Formula  Symmetry  System  Method  Remark  Result
Ta4CN2  I-4m2, #119  -  DFT (PBEsol)  -  formation energy -0.94 eV/atom
Mo2W2S4Se3Te  Pm, #6  2/2 SL  GFN1-xTB (tight binding)  doubtful: it relaxed to a cell whose proportions differ from the given one's by over 8%  volume 18.2 Å³/atom
In2Al2AsPSb2  Pmm2, #25  2/2 SL  PET-MAD-S 1.6 (machine-learned potential)  -  formation energy -0.33 eV/atom
Hf2N  P4_2/mnm, #136  -  DFT (PBE)  -  density of states within about 0.4 eV of the Fermi level 0.408 states/eV per atom
VW  P4/mmm, #123  3/3 SL  DFT (PBE)  -  resistivity times mean free path, ρλ (along c) 8.706 10⁻¹⁶ Ω m²
CoPdNi2Ge2Si2  Pmm2, #25  1/1 SL  DFT (PBEsol)  -  calculated band gap 0.00 eV
NaAgAu2O2  Cmme, #67  1/1 SL  DFT (PBEsol)  -  mean distance from Na to its 2 nearest neighbours 2.187 Å
NbVO4  Cmmm, #65  1/1 SL  MACE-MPA-0 (machine-learned potential)  -  volume 11.6 Å³/atom
CrFeC2  P-6m2  -  PET-OMat-S (machine-learned potential)  -  elastic Debye temperature 618.4 K
InAlO3  P6_3/mmc, #194  -  DFT (PBEsol)  -  density 5.767 g/cm³; mean distance to the nearest neighbour 1.940 Å; lattice constant a 3.256 Å; lattice constant c 11.91 Å; mean distance from Al to its 5 nearest neighbours 1.881 Å
TaNbC2  P-6m2, #187  -  PET-MAD-S 1.6 (machine-learned potential)  -  bulk modulus 227 GPa
NbMoS4  Cm, #8  -  rVV10  -  formation energy -1.06 eV/atom
CsCl-type LiAg  Pm-3m  -  vdW-DF  -  formation energy -0.27 eV/atom
BaFCl  P4/nmm  -  revPBE  -  calculated band gap 5.62 eV
Sb2SeTe2  -  sheet  DFT-LDA  doubtful  electron affinity 4.11 eV
SrMnO3  P6_3/mmc, #194  -  DFT (r2SCAN)  -  density 5.085 g/cm³; mean distance to the nearest neighbour 2.063 Å; lattice constant a 5.451 Å; lattice constant c 4.837 Å; mean distance from Sr to its 12 nearest neighbours 2.838 Å
Mo6IrPt  Pm-3  1 + 1 superlattice  DFT (PBEsol)  doubtful: it includes the strain energy of another functional's geometry  formation energy -0.09 eV/atom
Cs2SnPbCl6  P4/mmm  1 + 1 superlattice  DFT (PBEsol)  -  density 3.854 g/cm³; mean distance to the nearest neighbour 3.001 Å; lattice constant a 5.577 Å; lattice constant c 11.14 Å; mean distance from Sn to its 6 nearest neighbours 2.775 Å; mean distance from Pb to its 6 nearest neighbours 2.800 Å
NaLiAl2S4  P3m1  3 + 3 superlattice  DFT (PBEsol)  -  calculated band gap 0.00 eV
VTe2  -  2D sheet, bilayer, parallel stacking, Te above a hollow site  rev-vdW-DF2  -  work function 5.18 eV
SiGeO4  F-43m, #216  -  DFT (PBEsol)  doubtful  hole mass (harmonic mean over directions) 1.691 m_e
CuRuRhNiAl4  Pm, #6  2/2 SL  WC  -  density of states within about 0.4 eV of the Fermi level 0.351 states/eV per atom
WSeS  P-6m2, #187  2/2 SL  DFT-LDA  -  shear modulus (Hill average) 46.72 GPa; Young's modulus (Hill average) 111.2 GPa; Poisson's ratio (Hill average) 0.191
L10 NiPd  -  1/1 SL  RPBE  -  formation energy 0.03 eV/atom